Calculated properties

When a vacant yttrium site in h-YInO3 (Wyckoff position 4b at (1/3, 2/3, 0.04)) is calculated with r2SCAN with HSE06 band edges, the full width at half maximum of the emission band at 300 K for electron capture at charge -2 is 0.60 eV.